When CsRbAl2F8 (space group R-3, No. 148) is calculated with DFT-r2SCAN, the valence-band separation Ev1 − Ev2 is 0.00 eV. We ran DFT-r2SCAN on Mg6Sn2Ge (space group Immm) and found that its valence-band separation Ev1 − Ev2 is 0.01 eV. We ran r2SCAN+rVV10 on PdC10N2H10I2 (space group C2/m, No. 12) and found that its valence-band separation Ev1 − Ev2 is 0.29 eV. When InGaF4 (space group C2/c, No. 15) is calculated with DFT-r2SCAN, the valence-band separation Ev1 − Ev2 is 2.10 eV. We ran r2SCAN+rVV10 on Mg2SiTe4 (space group Pnma, No. 62) and found that its valence-band separation Ev1 − Ev2 is 0.01 eV. When Na6MoBr12 (space group R-3, No. 148) is calculated with r2SCAN+rVV10, the valence-band separation Ev1 − Ev2 is 0.01 eV. When C8H8Cu2N8 (space group P2_1/c, No. 14) is calculated with r2SCAN+rVV10, the valence-band separation Ev1 − Ev2 is 0.00 eV. When RbVOF4 (space group P21/c) is calculated with DFT-r2SCAN, the valence-band separation Ev1 − Ev2 is 0.00 eV. When BaCaAuN (space group Cmcm, No. 63) is calculated with DFT-r2SCAN, the valence-band separation Ev1 − Ev2 is 0.27 eV. We ran r2SCAN+rVV10 on La3YTe6 (space group P2_1/c, No. 14) and found that its valence-band separation Ev1 − Ev2 is 0.11 eV. We ran DFT-r2SCAN on Ca3PtP2 (space group Pnma, No. 62) and found that its valence-band separation Ev1 − Ev2 is 0.00 eV. We ran r2SCAN+rVV10 on Mg2GeSe4 (space group I-42m, No. 121) and found that its valence-band separation Ev1 − Ev2 is 0.45 eV. When KNpO4 (space group P2_1/c, No. 14) is calculated with DFT-r2SCAN, the valence-band separation Ev1 − Ev2 is 0.01 eV. We ran r2SCAN+rVV10 on Ba3Ga2Se6 (space group C2/c) and found that its valence-band separation Ev1 − Ev2 is 0.20 eV. We ran r2SCAN+rVV10 on KSmS2 (space group R-3m, No. 166) and found that its valence-band separation Ev1 − Ev2 is 0.00 eV. We ran DFT-r2SCAN on Ag3VO4 (space group I-42m) and found that its valence-band separation Ev1 − Ev2 is 0.44 eV.